Computed values

According to PET-MAD, by classical dynamics, radium tin oxide (Ra2SnO4) (I4/mmm) (element: O, temperature: 1200, vacancies: 2) has a base-10 logarithm of the oxygen tracer diffusivity D* (or its upper bound) at 1200 K and 2% vacancies on the O sublattice, by MD using a universal MLIP of -7.06 cm²/s, a log₁₀ O-ion conductivity (or upper bound) at 1200 K with 2% O vacancies from MD with a universal interatomic potential of -1.74 S/cm and an activation energy for O diffusion with 2% O vacancies from MD with a universal potential of 0.47 eV.